{"compound": "CaYPt₄In₂", "space_group": "P-6m2", "method": "r2SCAN meta-GGA", "Pt–In nearest-neighbor distance [Å]": 2.73, "Y–Pt nearest-neighbor distance [Å]": 2.99, "Ca–Pt nearest-neighbor distance [Å]": 3.02}
{"compound": "Ba₂ZnSnSe₅", "space_group": "Cmc2₁", "method": "r²SCAN+rVV10", "Zn–Se nearest-neighbor distance [Å]": 2.38, "Sn–Se nearest-neighbor distance [Å]": 2.62, "Ba–Se nearest-neighbor distance [Å]": 3.18}
{"compound": "calcium selenate", "space_group": "Cmcm", "method": "r2SCAN meta-GGA", "Se–O nearest-neighbor distance [Å]": 1.64, "Ca–O nearest-neighbor distance [Å]": 2.34}
{"compound": "Tl₂HfF₆", "space_group": "P-3m1", "method": "r2SCAN meta-GGA", "Hf–F nearest-neighbor distance [Å]": 2.01, "Tl–F nearest-neighbor distance [Å]": 2.79}
{"compound": "Ti3Nb3Sn2", "space_group": "Pmm2", "method": "r2SCAN meta-GGA", "Nb–Nb nearest-neighbor distance [Å]": 2.59, "Ti–Nb nearest-neighbor distance [Å]": 2.64, "Ti–Ti nearest-neighbor distance [Å]": 2.65, "Ti–Sn nearest-neighbor distance [Å]": 2.93, "Nb–Sn nearest-neighbor distance [Å]": 2.94}
{"compound": "C₁₄H₁₀N₂OS", "space_group": "Pc", "method": "r²SCAN+rVV10", "H–O nearest-neighbor distance [Å]": 1.02, "C–H nearest-neighbor distance [Å]": 1.08, "C–N nearest-neighbor distance [Å]": 1.30, "C–O nearest-neighbor distance [Å]": 1.33, "C–C nearest-neighbor distance [Å]": 1.38, "C–S nearest-neighbor distance [Å]": 1.73}
{"compound": "Y₂Co₃Al", "space_group": "P6₃/mmc", "method": "r2SCAN meta-GGA", "Co–Co nearest-neighbor distance [Å]": 2.50, "Co–Al nearest-neighbor distance [Å]": 2.66, "Y–Co nearest-neighbor distance [Å]": 3.03}
{"compound": "YCo₃Ge₂", "space_group": "P6/mmm", "method": "r2SCAN meta-GGA", "Co–Ge nearest-neighbor distance [Å]": 2.35, "Y–Ge nearest-neighbor distance [Å]": 3.03}
{"compound": "CoIr₂Pt", "space_group": "P4mm", "method": "r2SCAN meta-GGA", "Co–Ir nearest-neighbor distance [Å]": 2.62, "Co–Pt nearest-neighbor distance [Å]": 2.65, "Ir–Ir nearest-neighbor distance [Å]": 2.68}
{"compound": "Ni₁₅PdZn₄", "space_group": "P4/mmm", "method": "r2SCAN meta-GGA", "Ni–Ni nearest-neighbor distance [Å]": 2.49, "Ni–Zn nearest-neighbor distance [Å]": 2.49, "Ni–Pd nearest-neighbor distance [Å]": 2.51}
{"compound": "HfIrPdIn", "space_group": "F-43m", "method": "r2SCAN meta-GGA", "Hf–Ir nearest-neighbor distance [Å]": 2.82, "Hf–Pd nearest-neighbor distance [Å]": 2.82, "Ir–In nearest-neighbor distance [Å]": 2.82}
{"compound": "Sr₂Ca₆PtAg", "space_group": "Fm-3m", "method": "r2SCAN meta-GGA", "Ca–Pt nearest-neighbor distance [Å]": 2.82, "Ca–Ag nearest-neighbor distance [Å]": 3.01, "Sr–Ca nearest-neighbor distance [Å]": 4.12}
{"compound": "BaIr₂Si₂", "space_group": "P2₁/c", "method": "r2SCAN meta-GGA", "Ir–Si nearest-neighbor distance [Å]": 2.32, "Ba–Ir nearest-neighbor distance [Å]": 3.24}
{"compound": "Cd₃Zn₃(BO₃)₄", "space_group": "R3", "method": "r2SCAN meta-GGA", "B–O nearest-neighbor distance [Å]": 1.38, "Zn–O nearest-neighbor distance [Å]": 1.93, "Cd–O nearest-neighbor distance [Å]": 2.17}
{"compound": "VW₂Mo", "space_group": "Immm", "method": "r2SCAN meta-GGA", "V–W nearest-neighbor distance [Å]": 2.70, "W–Mo nearest-neighbor distance [Å]": 2.70}
{"compound": "NaLa₂PaS₆", "space_group": "R3", "method": "r²SCAN+rVV10", "Pa–S nearest-neighbor distance [Å]": 2.64, "Na–S nearest-neighbor distance [Å]": 2.79, "La–S nearest-neighbor distance [Å]": 2.84}
{"compound": "La₂Zn₆Si₃", "space_group": "P-62m", "method": "r2SCAN meta-GGA", "Zn–Si nearest-neighbor distance [Å]": 2.47, "La–Si nearest-neighbor distance [Å]": 3.16}
{"compound": "Li2CdFeCl6", "space_group": "P1", "method": "r²SCAN+U", "Fe–Cl nearest-neighbor distance [Å]": 2.43, "Li–Cl nearest-neighbor distance [Å]": 2.47, "Cd–Cl nearest-neighbor distance [Å]": 2.57}
{"compound": "YFeGa₄", "space_group": "P2₁/m", "method": "r2SCAN meta-GGA", "Fe–Ga nearest-neighbor distance [Å]": 2.36, "Ga–Ga nearest-neighbor distance [Å]": 2.54, "Y–Ga nearest-neighbor distance [Å]": 2.96}
{"compound": "CsRhUS₃", "space_group": "Cmcm", "method": "r²SCAN+rVV10", "Rh–S nearest-neighbor distance [Å]": 2.31, "U–S nearest-neighbor distance [Å]": 2.68, "Cs–S nearest-neighbor distance [Å]": 3.48}
{"compound": "La₃Mg₃IrAu₂", "space_group": "P-62m", "method": "r2SCAN meta-GGA", "Mg–Ir nearest-neighbor distance [Å]": 2.81, "Mg–Au nearest-neighbor distance [Å]": 3.02, "La–Ir nearest-neighbor distance [Å]": 3.03}
{"compound": "CuIrTaO6", "space_group": "P42nm", "method": "r2SCAN meta-GGA", "Ir–O nearest-neighbor distance [Å]": 1.91, "Cu–O nearest-neighbor distance [Å]": 1.96, "Ta–O nearest-neighbor distance [Å]": 1.97}
{"compound": "Sr2Zn2Ge", "space_group": "C2/m", "method": "r2SCAN meta-GGA", "Zn–Zn nearest-neighbor distance [Å]": 2.54, "Zn–Ge nearest-neighbor distance [Å]": 2.56, "Sr–Zn nearest-neighbor distance [Å]": 3.22, "Sr–Ge nearest-neighbor distance [Å]": 3.25}
{"compound": "Tl2YNpO8", "space_group": "Cmmm", "method": "r2SCAN meta-GGA", "Np–O nearest-neighbor distance [Å]": 1.97, "Tl–O nearest-neighbor distance [Å]": 2.18, "Y–O nearest-neighbor distance [Å]": 2.18}
{"compound": "SrFe₄Sn₆", "space_group": "Fmm2", "method": "r2SCAN meta-GGA", "Fe–Fe nearest-neighbor distance [Å]": 2.43, "Fe–Sn nearest-neighbor distance [Å]": 2.57, "Sr–Sn nearest-neighbor distance [Å]": 3.41}
{"compound": "Cs₂RuO₂F₄", "space_group": "C2/m", "method": "r2SCAN meta-GGA", "Ru–O nearest-neighbor distance [Å]": 1.71, "Ru–F nearest-neighbor distance [Å]": 1.98, "Cs–F nearest-neighbor distance [Å]": 3.10}
{"compound": "CaGeP₂", "space_group": "I-42d", "method": "r2SCAN meta-GGA", "Ge–P nearest-neighbor distance [Å]": 2.31, "Ca–P nearest-neighbor distance [Å]": 2.89}
{"compound": "Pt₂ZrAl", "space_group": "Pnma", "method": "r2SCAN meta-GGA", "Pt–Al nearest-neighbor distance [Å]": 2.49, "Pt–Zr nearest-neighbor distance [Å]": 2.84}
{"compound": "Zr₂AlSn", "space_group": "P2₁/m", "method": "r2SCAN meta-GGA", "Al–Sn nearest-neighbor distance [Å]": 2.72, "Zr–Al nearest-neighbor distance [Å]": 2.82}
{"compound": "CaPu₂B₁₀O₁₉", "space_group": "C2", "method": "r2SCAN meta-GGA", "B–O nearest-neighbor distance [Å]": 1.34, "Pu–O nearest-neighbor distance [Å]": 2.23, "Ca–O nearest-neighbor distance [Å]": 2.33}
{"compound": "Pr₃Au₃Sb₄", "space_group": "I-43d", "method": "r²SCAN+rVV10", "Au–Sb nearest-neighbor distance [Å]": 2.83, "Pr–Au nearest-neighbor distance [Å]": 3.09}
{"compound": "Hf3Zr", "space_group": "Pmm2", "method": "r2SCAN meta-GGA", "Hf–Hf nearest-neighbor distance [Å]": 3.14, "Hf–Zr nearest-neighbor distance [Å]": 3.14}